First-principles data

Crystal  Space group  Theory  Remark  Formation energy [eV per atom]
Mg3Zn5O8  C2  vdW-DF2  -  -2.23
LaNiZn2  Cmmm  MACE-MPA-0 (machine-learned potential)  -  -0.37
InAl4Sb5  R3m, rhombohedral  LDA  doubtful: it includes the strain energy of another functional's geometry  -0.13
CoPtSi2  P21  revPBE  doubtful: it includes the strain energy of another functional's geometry  -0.36
Ba2SrSnH8  P4mm, tetragonal  PBE+D3(BJ)  -  -0.36
YH2F  P4/mmm, tetragonal  PBE  -  -1.62
Ag2Au2TeSe  Amm2, orthorhombic  vdW-DF  -  0.07
EuZrO2S  P4/mmm, tetragonal  PBEsol  -  -2.72